First-principles data

Formula	Space group	Method	Result
In3Pd12Sb	#123	r²SCAN	per-atom electron population of the occupied Pd(4d) states 9.4; occupied Pd 4d band centre relative to E_F -2.54 eV; per-atom electron population of the occupied In(5s) states 1.1; occupied In 5s band centre relative to E_F -5.89 eV; per-atom electron population of the occupied In(5p) states 1.9; occupied In 5p band centre relative to E_F -3.60 eV
Li3GaGeO5	Pna21	r²SCAN	theoretical volume deformation potential of the minimum direct band gap -2.43 eV; hydrostatic bulk modulus 84.2 GPa
AuMn4S8	#216	r²SCAN	B_0 66 GPa
Ta3V8Zr	#156	r²SCAN	real relative permittivity (n² − k²) at 633 nm 2.7; imaginary relative permittivity (2nk) at 633 nm 38
CrVS3	P21/m	r²SCAN	B_0 71 GPa
AgRhS2	#160	r²SCAN	cell volume per atom 18.2 Å³ per atom
BaPtSn3	#107	r²SCAN	Ba-site V_zz 2.13 ×10²¹ V/m²; quadrupole asymmetry parameter for barium 0.00; modulus of the barium nuclear quadrupole coupling e²Qq/h 12.2 MHz; highest Ba NQR frequency 6.08 MHz
MgOsF6	R-3	r²SCAN	300 K effective density of valence-band states N_V 5e+20 per cm³; magnitude of the VBM offset between spin channels 0.63 eV